Computed values

bare Al(111), ordered monolayer of the sulfonic acid C10H5F17O3S (R-SO3H → RSO3* + ½ H2, R = 1H,1H,2H,2H-perfluorodecyl), 2.42 molecules per nm², 1 per cell by rev-vdW-DF2 (remark: not checked against measurements) → substrate work function before coating 4.26 eV
bare Pd(111), ordered monolayer of the thiol C8H18S (R-SH → RS* + ½ H2, R = octyl), 3.81 molecules per nm², 1 per cell by optB88-vdW on rev-vdW-DF2 geometries (remark: not checked against measurements; r2SCAN+rVV10's magnetism here may be an artefact; noisy by about 0.05 eV) → substrate work function before coating 5.60 eV